Computed values

Formula; Space group; Case; Functional; Remark; Result
monoclinic Sr3CaAg8; C2, monoclinic; -; r2SCAN meta-GGA; -; "a-axis length 8.982 Å; b lattice parameter 8.212 Å; c lattice constant 9.002 Å; mass density 6.469 g/cm³; mean nearest-neighbor separation 2.943 Å; lattice angle β of the conventional cell 115.7 degrees"
tetragonal Ba2MnSeO6; P4/mmm, tetragonal; -; DFT (PBEsol); not the ground state; calculated electronic band gap 0.00 eV
tetragonal FePdMn2N; P4/mmm, tetragonal; -; r2SCAN meta-GGA; -; "mean density of states in a window of roughly ±0.2 eV centred on E_F 0.241 states/eV per atom; DOS spin polarization near E_F -34.29 %; largest single-site spin moment (m_max) 3.237 μB"
PbGe3SSe3; Cm; -2.25% uniaxial strain along [010]; HSE06 hybrid DFT; -; "calculated minimum vertical band gap 0.851 eV; energy difference ΔE with respect to the unstrained lattice 2.200 meV/atom; uniaxial stress (+ tensile, − compressive) -1.228 GPa"
monoclinic SnGeO2; Pc, monoclinic; +1% biaxial strain in the (010) plane; r2SCAN+rVV10; -; "a-axis length 4.942 Å; b lattice parameter 5.424 Å; c lattice constant 5.209 Å; mass density 5.314 g/cm³; mean nearest-neighbor separation 1.963 Å; distance from germanium to the closest atom in its first coordination shell 1.888 Å"
orthorhombic Cd5HgSTe5; Pmm2, orthorhombic; -; r2SCAN+D3(BJ); doubtful: it includes the strain energy of another functional's geometry; formation energy -0.50 eV atom⁻¹
CsKCa2As2; P4mm; -; r2SCAN meta-GGA; -; electron effective mass 0.27 m_e
tetragonal Hf5Zn3; P4/mmm, tetragonal; -3% biaxial strain in the (001) plane; r2SCAN meta-GGA; -; "a-axis length 3.132 Å; c lattice constant 15.22 Å; mass density 12.11 g/cm³; mean nearest-neighbor separation 2.874 Å; distance from zinc to the closest atom in its first coordination shell 2.846 Å; maximum first-shell Zn–neighbour separation r_max 3.132 Å"